r2SCAN-D4/SMD//B3LYP-D4 predicts that the aqueous-phase reaction of H3PO4 with the cyclic silicon nitride cluster Si(OH)2NH(SiH2NH)2 that breaks the Si–N bond of Si(OH)2-NH (3 additional explicit water molecules, 1 M etchant, associative mechanism) (remark: this method missed its lab check) has a free energy of the pre-reaction complex with respect to the isolated reactants at 25 °C of 3.4 kJ mol⁻¹, a free energy of the Si–O bond-forming transition state TS1 relative to the isolated reactants at 25 °C of 25.2 kJ mol⁻¹, a free energy of intermediate 1 (adduct) at 25 °C with respect to the separated reactants of 2.1 kJ mol⁻¹, a free energy of intermediate 2 (an adduct) with respect to the isolated reactants at 25 °C of 7.5 kJ mol⁻¹, a ΔG‡(TS2, H transfer) measured from the separated reactants at 25 °C of 5.4 kJ mol⁻¹ and an Int3 adduct free energy vs. free reactants (25 °C) of 7.9 kJ mol⁻¹. DLPNO-CCSD(T)/CBS//B3LYP-D4 plus ωB97M-V/SMD solvation predicts that hydrolytic Si–N scission by liquid H2O in a Si(NHSiH3)2(NH2)-NH2 cluster representing silicon nitride (associative route in pure H₂O, 3 explicit waters in addition to the reactants) (remark: this method missed its lab check) has a free energy of the pre-reaction complex with respect to the isolated reactants at 25 °C of 19.5 kJ mol⁻¹, a free energy of the Si–O bond-forming transition state TS1 relative to the isolated reactants at 25 °C of 91.8 kJ mol⁻¹, a Gibbs energy of the addition intermediate at 25 °C measured from the isolated reactants of -2.0 kJ mol⁻¹, a relative free energy of TS2 at 25 °C (Si-N cleavage, separated reactants taken as zero) of 2.6 kJ mol⁻¹ and a relative Gibbs energy of the post-reaction complex (25 °C, separated reactants as zero) of -32.4 kJ mol⁻¹. r2SCAN-D4/SMD//B3LYP-D4 gives In-P bond breaking by H2SO4(aq) in InP modeled as an In(OH)2(H2O)-PH2 cluster (explicit solvation by 3 extra waters, 1 molar etchant in preassociated form, bond from metal to entering group formed first) (remark: this method missed its lab check; includes the metal's uptake of water; the metal may hold too few waters) a free energy of the pre-reaction complex with respect to the isolated reactants at 25 °C of -84.1 kJ mol⁻¹, a free energy of the In–O bond-forming transition state TS1 relative to the isolated reactants at 25 °C of -70.7 kJ mol⁻¹, a relative free energy ΔG of IM1 at 25 °C (bond still intact, new ligand other than water at the metal centre, separated reactants taken as zero) of -94.1 kJ mol⁻¹, a TS2 free energy vs. free reactants (2 H transfers, 25 °C) of -25.5 kJ mol⁻¹, a Gibbs free energy of the second intermediate (bond intact, new non-water ligand on the metal) relative to the separated reactants at 25 °C of -72.8 kJ mol⁻¹ and a ΔG‡ for In-P bond cleavage via TS3 measured from the separated reactants at 25 °C of -35.5 kJ mol⁻¹. PBE0-D3(BJ)/SMD//B3LYP-D4 gives the Si-H cleavage reaction between the HF2⁻ anion and SiGe in aqueous media (cluster model: SiH(GeH3)2-H) (3 additional explicit water molecules, 1 M etchant, associative mechanism) (remark: this method missed its lab check) a free energy of the pre-reaction complex with respect to the isolated reactants at 25 °C of 30.9 kJ mol⁻¹, a free energy of the Si–F bond-forming transition state TS1 relative to the isolated reactants at 25 °C of 63.9 kJ mol⁻¹, a Gibbs energy of the addition intermediate at 25 °C measured from the isolated reactants of 60.9 kJ mol⁻¹, a Gibbs free energy ΔG at 25 °C of the second transition state, in which the Si–H bond breaks and hydrogen is transferred, referenced to infinitely separated reactants of 80.0 kJ mol⁻¹ and a relative Gibbs energy of the post-reaction complex (25 °C, separated reactants as zero) of -23.9 kJ mol⁻¹. r2SCAN-D4/SMD//B3LYP-D4 gives the aqueous cleavage of the Si-O bond of SiF3-OSi(NH2)3 (a cluster model of silicon oxynitride) by HF2⁻ (3 further explicit waters, etchant at 1 mol/L, associative path) (remark: this method missed its lab check) a free energy of the pre-reaction complex with respect to the isolated reactants at 25 °C of 13.0 kJ mol⁻¹, a free energy of intermediate 1 (adduct) at 25 °C with respect to the separated reactants of -34.7 kJ mol⁻¹, a ΔG(separated reactants → transition state 2) for forming the Si–F bond at 25 °C of -6.5 kJ mol⁻¹, a free energy of intermediate 2 (an adduct) with respect to the isolated reactants at 25 °C of -43.9 kJ mol⁻¹, a Gibbs free energy of TS3 (3 H transfers) relative to the separated reactants at 25 °C of -27.7 kJ mol⁻¹ and an Int3 adduct free energy vs. free reactants (25 °C) of -48.3 kJ mol⁻¹. ωB97M-V/SMD//B3LYP-D4 predicts that the Si–N bond-breaking reaction between H3PO4 and Si(NH2)F2-NHSiH3 (silicon nitride in the cluster approximation) under aqueous conditions (3 additional explicit water molecules, 1 M etchant, associative mechanism) (remark: this method missed its lab check) has a free energy of the pre-reaction complex with respect to the isolated reactants at 25 °C of 24.9 kJ mol⁻¹, a free energy of intermediate 1 (adduct) at 25 °C with respect to the separated reactants of -31.7 kJ mol⁻¹, a ΔG(separated reactants → transition state 2) for forming the Si–O bond at 25 °C of 0.3 kJ mol⁻¹, a free energy of intermediate 2 (an adduct) with respect to the isolated reactants at 25 °C of -15.4 kJ mol⁻¹, an Int3 adduct free energy vs. free reactants (25 °C) of -49.8 kJ mol⁻¹ and a Gibbs free energy of the fourth intermediate (adduct) relative to the separated reactants at 25 °C of -67.2 kJ mol⁻¹. ωB97M-V/C-PCM//B3LYP-D4 predicts that the aqueous cleavage of the Ge-Ge bond of Ge(GeH3)(OH)2-GeH3 (a cluster model of germanium) by HF with HCl (3 further explicit waters, etchant at 1 mol/L, its parts already together, associative path) (remark: this method missed its lab check) has a free energy of the pre-reaction complex with respect to the isolated reactants at 25 °C of 13.5 kJ mol⁻¹, a ΔG_TS1 vs. isolated reactants (Ge–F bond making plus 3 H transfers, T = 25 °C) of 12.2 kJ mol⁻¹, a free energy of intermediate 1 (adduct) at 25 °C with respect to the separated reactants of -5.6 kJ mol⁻¹, a G(TS2) − G(separated reactants) for Ge–Ge breaking with 2 H transfers at 25 °C of 146.7 kJ mol⁻¹, a second-intermediate free energy referenced to the free reactants (bond broken, entering group bonded to the centre, 25 °C) of 135.9 kJ mol⁻¹ and a Gibbs free energy of TS3 (2 H transfers) relative to the separated reactants at 25 °C of 139.7 kJ mol⁻¹. ωB97M-V/C-PCM//B3LYP-D4 gives Si–H bond cleavage in SiF3-H by OH⁻ in aqueous solution (3 additional explicit water molecules, 1 M etchant, associative mechanism) (remark: this method missed its lab check) a free energy of the pre-reaction complex with respect to the isolated reactants at 25 °C of 36.5 kJ mol⁻¹, a Gibbs energy of the addition intermediate at 25 °C measured from the isolated reactants of -83.0 kJ mol⁻¹, a Gibbs energy of the second transition state relative to the separated reactants (Si-O forms, Si-H breaks and 3 H transfers, 25 °C) of 26.4 kJ/mol and a relative Gibbs energy of the post-reaction complex (25 °C, separated reactants as zero) of -172.5 kJ mol⁻¹. LC-ωPBE-D3(BJ)/SMD//B3LYP-D4 gives H3O⁺-mediated Ge–O bond hydrolysis in Ge(OH)F2–OGe(OH)3 (GeO2 cluster model) in aqueous solution (3 additional explicit water molecules, 1 M etchant, associative mechanism) (remark: this method missed its lab check; probably too high, as the hydronium must stay beside the bond) a free energy of the pre-reaction complex with respect to the isolated reactants at 25 °C of 31.4 kJ mol⁻¹, a free energy of the Ge–O bond-forming transition state TS1 relative to the isolated reactants at 25 °C of 50.8 kJ mol⁻¹, a free energy of intermediate 1 (adduct) at 25 °C with respect to the separated reactants of 24.5 kJ mol⁻¹, a ΔG(separated reactants → transition state 2) for forming the Ge–O bond at 25 °C of 60.3 kJ mol⁻¹, a free energy of intermediate 2 (an adduct) with respect to the isolated reactants at 25 °C of 20.4 kJ mol⁻¹ and an Int3 adduct free energy vs. free reactants (25 °C) of 25.3 kJ mol⁻¹. PBE0-D3(BJ)/SMD//B3LYP-D4 predicts that Ga–P bond cleavage in Ga(OH)2(H2O)-PH2 (a cluster model of GaP) by OH⁻ in aqueous solution (no further explicit waters, etchant at 1 mol/L, hydrolysis) (remark: this method missed its lab check; includes the metal's uptake of water; the metal may hold too few waters; with so few waters the separated reactants lie too high, so the etchant seems too reactive) has a free energy of the pre-reaction complex with respect to the isolated reactants at 25 °C of -97.9 kJ mol⁻¹, a Gibbs free energy of the transition state (Ga–O formation, Ga–P cleavage and H transfer) relative to the separated reactants at 25 °C of -1.3 kJ mol⁻¹ and a relative Gibbs energy of the post-reaction complex (25 °C, separated reactants as zero) of -97.9 kJ mol⁻¹. DLPNO-CCSD(T)/CBS//B3LYP-D4 plus ωB97M-V/SMD solvation gives the cleavage of the Si–C bond in Si(OH)F2-CH2SiH3 (model cluster for SiC or SiCO) by aqueous F⁻ (3 additional explicit water molecules, 1 M etchant, associative mechanism) (remark: this method missed its lab check) a free energy of the pre-reaction complex with respect to the isolated reactants at 25 °C of 15.9 kJ mol⁻¹, a free energy of the Si–F bond-forming transition state TS1 relative to the isolated reactants at 25 °C of 28.1 kJ mol⁻¹, a Gibbs energy of the addition intermediate at 25 °C measured from the isolated reactants of 3.7 kJ mol⁻¹, a Gibbs energy of the second transition state relative to the separated reactants (Si-O forms, Si-C breaks and H transfer, 25 °C) of 148.2 kJ/mol and a relative Gibbs energy of the post-reaction complex (25 °C, separated reactants as zero) of -88.9 kJ mol⁻¹. DLPNO-CCSD(T)/CBS//B3LYP-D4 plus ωB97M-V/SMD solvation gives the aqueous cleavage of the Ge-Si bond of Ge(SiH3)(OH)2-SiH3 (a cluster model of SiGe) by HF2⁻ (no further explicit waters, etchant at 1 mol/L, associative path) (remark: this method missed its lab check; with so few waters the separated reactants lie too high, so the etchant seems too reactive) a free energy of the pre-reaction complex with respect to the isolated reactants at 25 °C of 4.5 kJ mol⁻¹, a free energy of the Ge–F bond-forming transition state TS1 relative to the isolated reactants at 25 °C of 53.4 kJ mol⁻¹, a free energy of intermediate 1 (adduct) at 25 °C with respect to the separated reactants of 33.6 kJ mol⁻¹, a relative free energy of TS2 at 25 °C (Ge-Si cleavage, separated reactants taken as zero) of 122.6 kJ mol⁻¹, a second-intermediate free energy referenced to the free reactants (bond broken, entering group bonded to the centre, 25 °C) of 113.8 kJ mol⁻¹ and a Gibbs free energy of TS3 (2 H transfers) relative to the separated reactants at 25 °C of 114.6 kJ mol⁻¹. ωB97M-V/C-PCM//B3LYP-D4 gives the aqueous cleavage of the Si-N bond of Si(NHSiH3)2(NH2)-NHSiH3 (a cluster model of silicon nitride) by HF2⁻ (3 further explicit waters, etchant at 1 mol/L, associative path) (remark: this method missed its lab check) a free energy of the pre-reaction complex with respect to the isolated reactants at 25 °C of 31.4 kJ mol⁻¹, a free energy of the Si–F bond-forming transition state TS1 relative to the isolated reactants at 25 °C of 51.0 kJ mol⁻¹, a free energy of intermediate 1 (adduct) at 25 °C with respect to the separated reactants of -18.4 kJ mol⁻¹, a TS2 free energy vs. free reactants (2 H transfers, 25 °C) of 56.5 kJ mol⁻¹, a free energy of intermediate 2 (an adduct) with respect to the isolated reactants at 25 °C of 56.0 kJ mol⁻¹ and an Int3 adduct free energy vs. free reactants (25 °C) of 27.0 kJ mol⁻¹. PBE0-D3(BJ)/SMD//B3LYP-D4 predicts that H3PO4-assisted hydrolysis of the Si–N bond in the silicon nitride cluster model Si(OH)3-NHSiH3 in aqueous solution (3 additional explicit water molecules, 1 M etchant, associative mechanism) (remark: this method missed its lab check) has a free energy of the pre-reaction complex with respect to the isolated reactants at 25 °C of 12.5 kJ mol⁻¹, a free energy of the Si–O bond-forming transition state TS1 relative to the isolated reactants at 25 °C of 40.6 kJ mol⁻¹, a free energy of intermediate 1 (adduct) at 25 °C with respect to the separated reactants of 26.4 kJ mol⁻¹, a free energy of intermediate 2 (an adduct) with respect to the isolated reactants at 25 °C of 23.2 kJ mol⁻¹, a ΔG‡ for Si-N bond cleavage via TS3 measured from the separated reactants at 25 °C of 32.2 kJ mol⁻¹ and a relative Gibbs energy of the post-reaction complex (25 °C, separated reactants as zero) of -26.2 kJ mol⁻¹. PBE0-D3(BJ)/SMD//B3LYP-D4 gives the aqueous cleavage of the Si-O bond of SiF3-OB(OH)3⁻ (a cluster model of borosilicate glass) by F⁻ (3 additional explicit water molecules, 1 M etchant, associative mechanism) (remark: this method missed its lab check; continuum solvation is poor at so high a charge) a free energy of the pre-reaction complex with respect to the isolated reactants at 25 °C of 38.8 kJ mol⁻¹, a free energy of the Si–F bond-forming transition state TS1 relative to the isolated reactants at 25 °C of 46.1 kJ mol⁻¹, a free energy of intermediate 1 (adduct) at 25 °C with respect to the separated reactants of 2.9 kJ mol⁻¹, a ΔG(separated reactants → transition state 2) for forming the Si–O bond at 25 °C of 40.0 kJ mol⁻¹, a free energy of intermediate 2 (an adduct) with respect to the isolated reactants at 25 °C of 24.2 kJ mol⁻¹ and a Gibbs free energy of TS3 (2 H transfers) relative to the separated reactants at 25 °C of 49.1 kJ mol⁻¹. ωB97M-V/SMD//B3LYP-D4 gives the aqueous cleavage of the Ge-O bond of Ge(OGeH3)(OH)2-OGeH3 (a cluster model of GeO2) by HF (3 further explicit waters, etchant at 1 mol/L, associative path) (remark: this method missed its lab check) a free energy of the pre-reaction complex with respect to the isolated reactants at 25 °C of 15.0 kJ mol⁻¹, a ΔG_TS1 vs. isolated reactants (Ge–F bond making plus 2 H transfers, T = 25 °C) of 42.2 kJ mol⁻¹, a free energy of intermediate 1 (adduct) at 25 °C with respect to the separated reactants of 19.7 kJ mol⁻¹, a ΔG‡(TS2, H transfer) measured from the separated reactants at 25 °C of 24.1 kJ mol⁻¹, a free energy of intermediate 2 (an adduct) with respect to the isolated reactants at 25 °C of 6.9 kJ mol⁻¹ and a ΔG‡ for Ge-O bond cleavage via TS3 measured from the separated reactants at 25 °C of 25.4 kJ mol⁻¹. ωB97M-V/SMD//B3LYP-D4 gives the aqueous cleavage of the Zr-O bond of ZrF3-OZr(OH)3 (a cluster model of ZrO2) by F⁻ (3 further explicit waters, etchant at 1 mol/L, a path on which the metal first binds the new group) (remark: this method missed its lab check; includes the metal's uptake of water; the metal may hold too few waters; forms with a further bridge, which can be much lower, were left out) a free energy of the pre-reaction complex with respect to the isolated reactants at 25 °C of -76.7 kJ mol⁻¹, a free energy of the Zr–F bond-forming transition state TS1 relative to the isolated reactants at 25 °C of -58.2 kJ mol⁻¹, a relative free energy of the pre-cleavage intermediate carrying a new non-aqua ligand on the metal (25 °C, sum of isolated reactants set to zero) of -144.7 kJ mol⁻¹, a relative free energy of TS2 at 25 °C (Zr-O cleavage, separated reactants taken as zero) of -75.5 kJ mol⁻¹ and a relative Gibbs energy of the post-reaction complex (25 °C, separated reactants as zero) of -98.5 kJ mol⁻¹. r2SCAN-D4/SMD//B3LYP-D4 predicts that Ge–H cleavage of GeH(GeH3)F-H by HF2⁻ (germanium cluster model, aqueous) (direct mechanism with no adduct intermediate, 3 additional explicit waters, etchant concentration 1 mol/L) (remark: this method missed its lab check) has a free energy of the pre-reaction complex with respect to the isolated reactants at 25 °C of 18.2 kJ mol⁻¹, a Gibbs energy of the transition state relative to the separated reactants (Ge-F forms, Ge-O forms, Ge-H breaks and 2 H transfers, 25 °C) of 107.7 kJ/mol and a relative Gibbs energy of the post-reaction complex (25 °C, separated reactants as zero) of -12.8 kJ mol⁻¹. r2SCAN-D4/SMD//B3LYP-D4 predicts that Si(CH3)2(OH)–OH + F⁻(aq) (Si–O cleavage, low-k OSG cluster model) (3 additional explicit water molecules, 1 M etchant, associative mechanism) (remark: this method missed its lab check) has a free energy of the pre-reaction complex with respect to the isolated reactants at 25 °C of 15.7 kJ mol⁻¹, a free energy of the Si–F bond-forming transition state TS1 relative to the isolated reactants at 25 °C of 76.1 kJ mol⁻¹, a Gibbs energy of the addition intermediate at 25 °C measured from the isolated reactants of 60.9 kJ mol⁻¹, a relative free energy of TS2 at 25 °C (Si-O cleavage, separated reactants taken as zero) of 86.4 kJ mol⁻¹ and a relative Gibbs energy of the post-reaction complex (25 °C, separated reactants as zero) of 24.5 kJ mol⁻¹. ωB97M-V/SMD//B3LYP-D4 predicts that the wet-chemical oxidation of the Si-C bond in a SiOCH low-k dielectric (SiF3-CH3 cluster) by aqueous H2SO5 (1 mol dm⁻³ preassociated etchant, 3 further water molecules treated explicitly, oxidation in more than one elementary step) (remark: this method missed its lab check) has a free energy of the pre-reaction complex with respect to the isolated reactants at 25 °C of 27.5 kJ mol⁻¹, a Gibbs energy of the addition intermediate at 25 °C measured from the isolated reactants of 78.3 kJ mol⁻¹ and a relative Gibbs energy of the post-reaction complex (25 °C, separated reactants as zero) of -297.8 kJ mol⁻¹. LC-ωPBE-D3(BJ)/SMD//B3LYP-D4 gives the aqueous reaction Si(NHSiH3)2F-NHSiH3 + HF2⁻ (Si–N scission, SiN_x cluster model) (3 additional explicit water molecules, 1 M etchant, associative mechanism) (remark: this method missed its lab check) a free energy of the pre-reaction complex with respect to the isolated reactants at 25 °C of 26.6 kJ mol⁻¹, a free energy of the Si–F bond-forming transition state TS1 relative to the isolated reactants at 25 °C of 48.3 kJ mol⁻¹, a free energy of intermediate 1 (adduct) at 25 °C with respect to the separated reactants of 18.9 kJ mol⁻¹, a TS2 free energy vs. free reactants (2 H transfers, 25 °C) of 34.2 kJ mol⁻¹, a free energy of intermediate 2 (an adduct) with respect to the isolated reactants at 25 °C of 4.2 kJ mol⁻¹ and a ΔG‡ for Si-N bond cleavage via TS3 measured from the separated reactants at 25 °C of 23.3 kJ mol⁻¹. ωB97M-V/C-PCM//B3LYP-D4 predicts that the aqueous cleavage of the Si-O bond of Si(CH=CH2)(OH)2-OSiH3 (a cluster model of a low-k film or a silane's monolayer) by OH⁻ (3 additional explicit water molecules, 1 M etchant, associative mechanism) (remark: this method missed its lab check) has a free energy of the pre-reaction complex with respect to the isolated reactants at 25 °C of -13.0 kJ mol⁻¹, a free energy of the Si–O bond-forming transition state TS1 relative to the isolated reactants at 25 °C of 37.5 kJ mol⁻¹, a Gibbs energy of the addition intermediate at 25 °C measured from the isolated reactants of 14.0 kJ mol⁻¹, a relative free energy of TS2 at 25 °C (Si-O cleavage, separated reactants taken as zero) of 30.5 kJ mol⁻¹ and a relative Gibbs energy of the post-reaction complex (25 °C, separated reactants as zero) of -17.2 kJ mol⁻¹. LC-ωPBE-D3(BJ)/SMD//B3LYP-D4 gives the aqueous cleavage of the Si-O bond of Si(OH)F2-OSiH3 (a cluster model of SiO2) by water (helped by acetic acid) (3 additional explicit water molecules, 1 M etchant, associative mechanism) (remark: this method missed its lab check) a free energy of the pre-reaction complex with respect to the isolated reactants at 25 °C of 13.5 kJ mol⁻¹, a free energy of the Si–O bond-forming transition state TS1 relative to the isolated reactants at 25 °C of 35.3 kJ mol⁻¹, a free energy of intermediate 1 (adduct) at 25 °C with respect to the separated reactants of 15.2 kJ mol⁻¹, a TS2 free energy vs. free reactants (2 H transfers, 25 °C) of 26.9 kJ mol⁻¹, a free energy of intermediate 2 (an adduct) with respect to the isolated reactants at 25 °C of 24.4 kJ mol⁻¹ and a TS3 free energy referenced to the free reactants (H transfer, 25 °C) of 36.9 kJ mol⁻¹. r2SCAN-D4/SMD//B3LYP-D4 predicts that H3O⁺-mediated In–O bond hydrolysis in In(OH)2(H2O)–OIn(OH)2(H2O) (In2O3 cluster model) in aqueous solution (with 3 extra water molecules treated explicitly, 1 mol L⁻¹ etchant, via hydrolysis) (remark: this method missed its lab check; includes the metal's uptake of water; the metal may hold too few waters; forms with a further bridge, which can be much lower, were left out) has a free energy of the pre-reaction complex with respect to the isolated reactants at 25 °C of -85.0 kJ mol⁻¹, an activation free energy ΔG‡ for breaking the In-O bond at 25 °C (referenced to infinitely separated reactants) of -37.3 kJ mol⁻¹ and a relative Gibbs energy of the post-reaction complex (25 °C, separated reactants as zero) of -55.3 kJ mol⁻¹. ωB97M-V/C-PCM//B3LYP-D4 predicts that Si–Si bond cleavage in the SiGeSn cluster model Si(SiH3)(SnH3)(OH)-SiH3 by HF2⁻ in aqueous solution (3 additional explicit water molecules, 1 M etchant, associative mechanism) (remark: this method missed its lab check) has a free energy of the pre-reaction complex with respect to the isolated reactants at 25 °C of 24.4 kJ mol⁻¹, a free energy of the Si–F bond-forming transition state TS1 relative to the isolated reactants at 25 °C of 46.9 kJ mol⁻¹, a Gibbs energy of the addition intermediate at 25 °C measured from the isolated reactants of 15.0 kJ mol⁻¹, a G(TS2) − G(separated reactants) for Si–Si breaking with 2 H transfers at 25 °C of 96.6 kJ mol⁻¹ and a relative Gibbs energy of the post-reaction complex (25 °C, separated reactants as zero) of -96.8 kJ mol⁻¹. ωB97M-V/C-PCM//B3LYP-D4 predicts that the aqueous cleavage of the Sn-O bond of Sn(OH)3-OIn(OH)2(H2O) (a cluster model of an oxide of In, Ga, Zn or Sn, such as IGZO or ITO) by water (3 further explicit waters, in pure water, hydrolysis) (remark: this method missed its lab check; includes the metal's uptake of water; the metal may hold too few waters; forms with a further bridge, which can be much lower, were left out) has a free energy of the pre-reaction complex with respect to the isolated reactants at 25 °C of -106.2 kJ mol⁻¹, an activation free energy ΔG‡ for breaking the Sn-O bond at 25 °C (referenced to infinitely separated reactants) of -48.9 kJ mol⁻¹ and a relative Gibbs energy of the post-reaction complex (25 °C, separated reactants as zero) of -50.8 kJ mol⁻¹. PBE0-D3(BJ)/SMD//B3LYP-D4 predicts that Si–O bond cleavage in Si(OH)3-OPO(OH)2 (phosphosilicate glass model cluster) via acidic hydrolysis with aqueous H3O⁺ (3 additional explicit water molecules, 1 M etchant, associative mechanism) (remark: this method missed its lab check; probably too high, as the hydronium must stay beside the bond) has a free energy of the pre-reaction complex with respect to the isolated reactants at 25 °C of -1.6 kJ mol⁻¹, a free energy of intermediate 1 (adduct) at 25 °C with respect to the separated reactants of 36.4 kJ mol⁻¹, a free energy of intermediate 2 (an adduct) with respect to the isolated reactants at 25 °C of 48.9 kJ mol⁻¹ and a relative Gibbs energy of the post-reaction complex (25 °C, separated reactants as zero) of 3.4 kJ mol⁻¹. PBE0-D3(BJ)/SMD//B3LYP-D4 gives the aqueous cleavage of the Si-F bond of Si(OSiH3)3-F (a cluster model of fluorinated SiO2) by HO2⁻ (keeping its O-O bond) (3 additional explicit water molecules, 1 M etchant, associative mechanism) (remark: this method missed its lab check) a free energy of the pre-reaction complex with respect to the isolated reactants at 25 °C of 28.3 kJ mol⁻¹, a Gibbs energy of the addition intermediate at 25 °C measured from the isolated reactants of -7.9 kJ mol⁻¹, a relative free energy of TS2 at 25 °C (Si-F cleavage, separated reactants taken as zero) of 23.4 kJ mol⁻¹ and a relative Gibbs energy of the post-reaction complex (25 °C, separated reactants as zero) of -0.1 kJ mol⁻¹. ωB97M-V/SMD//B3LYP-D4 predicts that the SiON wet-etch step in which HF2⁻ cleaves the Si-O bond of the model cluster Si(NH2)2(OH)-OSiH3 in water (3 additional explicit water molecules, 1 M etchant, associative mechanism) (remark: this method missed its lab check) has a free energy of the pre-reaction complex with respect to the isolated reactants at 25 °C of 20.1 kJ mol⁻¹, a free energy of the Si–F bond-forming transition state TS1 relative to the isolated reactants at 25 °C of 36.5 kJ mol⁻¹, a free energy of intermediate 1 (adduct) at 25 °C with respect to the separated reactants of -32.3 kJ mol⁻¹, a ΔG(separated reactants → transition state 2) for forming the Si–O bond at 25 °C of 39.1 kJ mol⁻¹, a free energy of intermediate 2 (an adduct) with respect to the isolated reactants at 25 °C of 24.7 kJ mol⁻¹ and a Gibbs free energy of TS3 (2 H transfers) relative to the separated reactants at 25 °C of 29.0 kJ mol⁻¹. r2SCAN-D4/SMD//B3LYP-D4 predicts that the aqueous reaction Si(NHSiH3)3-NH2 + H2PO4⁻ (Si–N scission, SiN_x cluster model) (3 additional explicit water molecules, 1 M etchant, associative mechanism) (remark: this method missed its lab check) has a free energy of the pre-reaction complex with respect to the isolated reactants at 25 °C of 7.3 kJ mol⁻¹, a free energy of the Si–O bond-forming transition state TS1 relative to the isolated reactants at 25 °C of 33.7 kJ mol⁻¹, a Gibbs energy of the addition intermediate at 25 °C measured from the isolated reactants of -13.2 kJ mol⁻¹, a relative free energy of TS2 at 25 °C (Si-N cleavage, separated reactants taken as zero) of -8.8 kJ mol⁻¹ and a relative Gibbs energy of the post-reaction complex (25 °C, separated reactants as zero) of -62.9 kJ mol⁻¹. r2SCAN-D4/SMD//B3LYP-D4 predicts that H3O⁺-assisted Si–O bond cleavage by HF in the low-k organosilicate cluster model Si(CH3)(OH)2-OSi(OH)3 in aqueous solution (with 3 extra water molecules treated explicitly, 1 mol L⁻¹ preassembled etchant, via an associative pathway) (remark: this method missed its lab check) has a free energy of the pre-reaction complex with respect to the isolated reactants at 25 °C of 9.5 kJ mol⁻¹, a ΔG_TS1 vs. isolated reactants (Si–F bond making plus 2 H transfers, T = 25 °C) of 52.4 kJ mol⁻¹, a free energy of intermediate 1 (adduct) at 25 °C with respect to the separated reactants of 24.3 kJ mol⁻¹, a ΔG‡(TS2, H transfer) measured from the separated reactants at 25 °C of 47.1 kJ mol⁻¹, a free energy of intermediate 2 (an adduct) with respect to the isolated reactants at 25 °C of 46.6 kJ mol⁻¹ and an Int3 adduct free energy vs. free reactants (25 °C) of 41.7 kJ mol⁻¹. PBE0-D3(BJ)/SMD//B3LYP-D4 gives Si–Sn bond cleavage in SiH3-SnH3 (a cluster model of SiGeSn) by HF2⁻ in aqueous solution (3 additional explicit water molecules, 1 M etchant, associative mechanism) (remark: this method missed its lab check) a free energy of the pre-reaction complex with respect to the isolated reactants at 25 °C of 28.6 kJ mol⁻¹, a free energy of the Si–F bond-forming transition state TS1 relative to the isolated reactants at 25 °C of 60.6 kJ mol⁻¹, a free energy of intermediate 1 (adduct) at 25 °C with respect to the separated reactants of 43.4 kJ mol⁻¹, a second-intermediate free energy referenced to the free reactants (bond broken, entering group bonded to the centre, 25 °C) of 37.4 kJ mol⁻¹, a ΔG(INT3) vs. separated reactants (bond broken, new group on the center, 25 °C) of 37.8 kJ mol⁻¹ and a free energy of the H-transfer transition state TS4 relative to the isolated reactants at 25 °C of 51.9 kJ mol⁻¹.